Simulation summary

manganese aluminum carbide (Mn2AlC) in P63/mmc, no. 194 was studied in PBEsol+DMFT at 600 K with a fixed double counting, paramagnetic, where its paramagnetic DMFT band gap equals 0.0 eV, its correlation-induced mass enhancement calculated with DMFT equals 3.90, its Sommerfeld coefficient γ per formula unit from DMFT equals 104.4 mJ/(mol K²), its max. local √⟨m_z²⟩ (DMFT) equals 2.39 Bohr magnetons and its long-lived local magnetic moment (DMFT) equals 1.54 Bohr magnetons.
calcium indium arsenide (CaIn2As2) in P63/mmc, no. 194 was studied in r2SCAN+rVV10, where its rigidity modulus equals 35 GPa and its Young's modulus of elasticity equals 86 GPa.